DFT results

A surface Ni atom (bonded to 6 Al and 4 Ni, and to C of the adsorbate; level with the adsorbate-free surface's top heavy atom) beside reacted CF3 (split into CF2 (on Ni) and F (on Al)) on pristine NiAl (110) facet (adsorbed at an areal density of 1.08/nm²) was studied in r2SCAN on r2SCAN+rVV10 geometries (remark: other products may be lower), where its Bader charge of Ni (ground state) equals -1.26 e and its Bader charge of Ni (with the core hole, counting its charge) equals -0.59 e.